Simulation summary

Formula, Space group, System, Functional, θ_D from elastic constants [K]
Sc2NiPd, P4/mmm, "superlattice, 1/1 stacking", PBEsol, 351.8
Ba2SnPbO6, P4/mmm, 1 + 1 superlattice, PBEsol, 430.1
NbAgIrCu, Pmmm, -, PET-MAD-S 1.6 (machine-learned potential), 220.6
Dy2VAsO8, I-4m2, "superlattice, 1/1 stacking", MACE-MPA-0 (machine-learned potential), 418.0
Ba2CuAgSb2, P-6m2, 1 + 1 superlattice, PBEsol+D3(BJ), 245.8
Co2HfSiGe, I4mm, "superlattice, 1/1 stacking", MACE-MPA-0 (machine-learned potential), 402.8
RbKO2, C2/m, "superlattice, 2/2 stacking", PBEsol, 259.2
AlAg, P-3m1, "superlattice, 2/2 stacking", HSE06, 268.4
NbMo2, P-3m1, -, PBEsol, 426.7
Fe3Co3Pt2, Pmm2, "superlattice, 1/1 stacking", PET-OMat-S (machine-learned potential), 421.3
Cu3Ni3Sn2, P-6m2, "superlattice, 1/1 stacking", PET-OMat-S (machine-learned potential), 307.6
Pt2Ge2TeSe, P21, 2 + 2 superlattice, PET-MAD-S 1.6 (machine-learned potential), 310.0
LaSc2Si, Cmcm, -, PET-MAD-S 1.6 (machine-learned potential), 288.0
V5Pt, Cmmm, -, PET-OMat-S (machine-learned potential), 403.0
CaLaCu2Ge4, Amm2, -, PET-OMat-S (machine-learned potential), 291.1
HfZrRu2N4, P2/m, -, PET-MAD-S 1.6 (machine-learned potential), 580.0